Simulation summary

Task: estimate the DFT-PBEsol result for tetragonal NbNi₉Al₂ in P4/mmm (+1.5% uniaxial strain along [100], other dimensions held).
Answer: energy relative to the unstrained cell 2.070 meV/atom and uniaxial stress, positive in tension 4.376 GPa

Task: estimate the AM05 result for Ca3P2 in P-3m1.
Answer: hole mass (harmonic mean over directions) 0.429 m_e